DFT results

Compound; Space group; System; Theory; Remark; Strain energy per atom [meV per atom]; Mean biaxial stress (tension positive) [GPa]
D019 WCo3; -; (10-10) biaxial strain, ε = -3%; BEEF-vdW; doubtful; 38.18; -17.78
LiSrP; P-6m2, hexagonal; (11-20) biaxial strain, ε = +2.4%; AM05; -; 7.930; 2.222
Ta5Pd2; I4/mmm, tetragonal; (001) biaxial strain, ε = +0.8%; MACE-MPA-0 (machine-learned potential); -; 1.908; 2.209
rutile GeO2; -; (110) biaxial strain, ε = +1%; rigid-ion Morse (force field); -; 3.607; 6.053